{"compound": "Li₂CaAg₂As₂", "space_group": "R3̄m, no. 166", "system": "uniaxial ε_[0001] = +1.5%, ε_⊥ = 0", "method": "PBEsol", "DOS within ~0.2 eV of E_F [states/eV per atom]": 0.137, "strain energy E_s [meV atom⁻¹]": 0.933, "uniaxial stress σ (positive in tension) [GPa]": 1.236}
{"compound": "Zr₂GeC MAX phase", "space_group": "P6₃/mmc, no. 194", "method": "HSE06", "DOS within ~0.2 eV of E_F [states/eV per atom]": 0.278}